DFT results

r2SCAN+rVV10 gives CoSi₂(111) (Si/Co/Si trilayer termination) + 12.8 Cl/nm² (adsorbed on the bare surface) (simulation cell with a 1.10 nm² cross-section parallel to the surface) (remark: a rebuilt layer, which a real surface needn't reach; from a provisional projection) a pre-modification mean ICOHP of the back bonds to Co that survive, at surface Si that becomes bonded to 1 added Cl of -2.43 eV and a mean ICOHP of the intact Si–Co back bonds after modification, for surface Si bonded to 1 added Cl of -1.68 eV.